{"compound": "MoSeTe", "space_group": "P-3m1", "system": "under biaxial strain of -1.2% in the (0001) plane", "method": "PBE+D3(BJ)", "relative change in the (0001) interplanar spacing [%]": 0.528}
{"compound": "Mg2STe", "space_group": "P3m1", "system": "-1% biaxial strain in the (0001) plane", "method": "DFT (PBEsol)", "relative change in the (0001) interplanar spacing [%]": 1.069}
{"compound": "MnS", "space_group": "R-3m", "system": "under biaxial strain of -1.2% in the (0001) plane", "method": "DFT (PBEsol)", "relative change in the (0001) interplanar spacing [%]": 1.145}
{"compound": "MgZn2O3", "space_group": "R3", "system": "under biaxial strain of +0.8% in the (0001) plane", "method": "DFT (PBEsol)", "relative change in the (0001) interplanar spacing [%]": -0.886}